First-principles data

BLYP predicts that Au2HfS4Zn (I-42m) (remark: doubtful: it includes the strain energy of another functional's geometry) has a formation energy of -0.64 eV/atom.